DFT results

the aqueous cleavage of the Zr-O bond of Zr(OH)3-OZr(OH)3 (a cluster model of ZrO2) by two HF, 3 further explicit waters, etchant at 1 mol/L, its parts already together, a path on which the metal first binds the new group; ωB97M-V/SMD//B3LYP-D4 (remark: this method missed its lab check; the vibrations don't confirm a saddle; includes the metal's uptake of water; the metal may hold too few waters; forms with a further bridge, which can be much lower, were left out); Gibbs free energy change from the isolated reactants to the second transition state (hydrogen transfer) at 25 °C -114.1 kJ mol⁻¹
the aqueous cleavage of the Si-O bond of Si(OH)2-O in the ring Si(OH)2O(SiH2O) (a cluster model of strained SiO2) by H2F3⁻, 3 further explicit waters, etchant at 1 mol/L, associative path; ωB97M-V/SMD//B3LYP-D4 (remark: this method missed its lab check; in ωB97M-V/SMD it lies below a neighboring minimum, so is no barrier from that side); free-energy change from the separated reactants to the second transition state (Si–O bond scission accompanied by hydrogen transfer) at 25 °C -29.9 kJ mol⁻¹
the aqueous cleavage of the Si-Ge bond of Si(GeH3)3-GeH3 (a cluster model of SiGe) by OH⁻ with N(CH3)4⁺, 3 further explicit waters, etchant at 1 mol/L, its parts already together, associative path; LC-ωPBE-D3(BJ)/SMD//B3LYP-D4 (remark: this method missed its lab check; no saddle was found, so a constrained structure stands in for it); Gibbs energy at 25 °C of the second transition state, where the silicon–germanium bond breaks, referenced to infinitely separated reactants 63.4 kJ mol⁻¹
aqueous cleavage of the B-O bond of B(OH)F-OSi(OH)3 (a cluster model of borosilicate glass) by two HF, associative mechanism, 3 additional explicit waters, preformed etchant complex at 1 mol/L; PBE0-D3(BJ)/SMD//B3LYP-D4 (remark: this method missed its lab check; no saddle was found, so a constrained structure stands in for it); ΔG_TS2 (B-O breaking + 3 H transfers, T = 25 °C, relative to the free reactants) 31.7 kJ mol⁻¹
H3PO4-mediated Sn–O bond scission in the SnO model cluster Sn(OH)-OSnOH in water, 3 added explicit waters, c(etchant) = 1 mol/L, via initial addition of the new group to the metal; r2SCAN-D4/SMD//B3LYP-D4 (remark: this method missed its lab check; no saddle was found, so a constrained structure stands in for it; includes the metal's uptake of water; the metal may hold too few waters; forms with a further bridge, which can be much lower, were left out); Gibbs energy at 25 °C of the second transition state, where the tin–oxygen bond breaks, referenced to infinitely separated reactants -106.1 kJ mol⁻¹
aqueous oxidation of the Si-Sb bond of SiH2(OH)-SbH2 (a cluster model of antimony-doped silicon) by H2O2 with HCl, +3 explicit H2O, [preassociated etchant] = 1 M, stepwise oxidation; ωB97M-V/SMD//B3LYP-D4 (remark: this method missed its lab check; probably too high, as this functional overestimates saddles with a long O-O bond); ΔG of the second saddle point relative to separated reactants, Sb-O bond formation, Si-Sb and O-O bond rupture, 3 H transfers, 25 °C 95.7 kJ mol⁻¹
the aqueous cleavage of the Ge-O bond of Ge(OH)3-OSiH3 (a cluster model of SiGe's oxide) by HF, 2 further explicit waters, etchant at 1 mol/L, associative path; LC-ωPBE-D3(BJ)/SMD//B3LYP-D4 (remark: this method missed its lab check; in ωB97M-V/SMD it lies below a neighboring minimum, so is no barrier from that side); Gibbs free energy change from the isolated reactants to the second transition state (hydrogen transfer) at 25 °C 27.0 kJ mol⁻¹
the aqueous oxidation of the Si-C bond of Si(OH)2F-CH2SiH3 (a cluster model of SiC or SiCO) by H2O2 with F⁻, 3 further explicit waters, etchant at 1 mol/L, its parts already together, multistep oxidation; ωB97M-V/SMD//B3LYP-D4 (remark: this method missed its lab check; probably too high, as this functional overestimates saddles with a long O-O bond); Gibbs energy of TS II relative to the separated reactants, C–O bond formation, Si–C bond cleavage, O–O bond cleavage and H transfer, 25 °C 141.5 kJ mol⁻¹